With rev-vdW-DF2, we obtain for the reaction RuCl2(CO)3* + O* → RuCl2(CO)2* + CO2* on Ru(0001) precovered with 10.1 O per nm² (1.59 nm² cell) (remark: the barrier may be too high, as the path starts above the reactants' lowest state; the barrier may be too low, as DFT didn't follow the whole path; a lower path may have been missed; DFT didn't follow the whole path) a transition-state Ru–C bond length for the bond being broken of 1.91 angstrom, a carbon-oxygen distance in the activated complex (bond being formed) of 1.79 angstrom, an imaginary frequency of the transition state (magnitude, rigid slab) of 343 1/cm, a net Bader charge of the adsorbate at the transition state of -0.76 e and a ΔZPE‡ (forward) of -0.04 eV.